Q: What does r2SCAN+rVV10 give for C18H14N2O4Zn (space group C2/c)?
A: The electric field gradient (EFG) Vzz at nitrogen nuclei is -6.04 ×10²¹ V/m², the nitrogen electric field gradient (EFG) asymmetry parameter is 0.11, the magnitude of the N quadrupole coupling constant is 2.99 MHz, the highest pure quadrupole resonance frequency of nitrogen is 2.32 MHz, the electric field gradient (EFG) Vzz at zinc nuclei is 3.08 ×10²¹ V/m² and the zinc electric field gradient (EFG) asymmetry parameter is 0.11.